[r2SCAN-L] AuBiSn in R-3m, #166 (remark: doubtful: it includes the strain energy of another functional's geometry): formation energy from the elements = 0.0 eV/atom
[MACE-MPA-0 (machine-learned potential)] MnNi7 in P-6m2, #187: formation energy from the elements = 0.0 eV/atom